Task: estimate the r2SCAN meta-GGA result for a neutral vacant gold site (Va_Au) (site 3 of 4) in Ag₂Au₉Pd in P4/mmm, No. 123 (24 atoms/cell).
Answer: electronic density of states near the Fermi level (within about 0.4 eV) 0.280 states/eV per atom

Q: What does HSEsol give for hafnium replacing scandium (Hf_Sc) (14-fold site) in Ga₂InRuSc₄ in R3̄m, No. 166 (1 in every 16 substituted)?
A: The electronic density of states near the Fermi level (within about 0.4 eV) is 0.308 states/eV per atom.

Q: What does HSE06 hybrid DFT give for a neutral vacant barium site (Va_Ba) in Mg₁₇Ba₂ in R3̄m, No. 166 (38 atoms/cell)?
A: The electronic density of states near the Fermi level (within about 0.4 eV) is 0.445 states/eV per atom.

Task: estimate the HSE06 hybrid DFT result for WTa₃Zr₂C₆ in P3̄m1, No. 164.
Answer: electronic density of states near the Fermi level (within about 0.4 eV) 0.242 states/eV per atom